Q: What does DFT-r2SCAN give for RaEuHfSnO$_6$ [#216]?
A: The calculated E$_{gap}$ is 1.05 eV.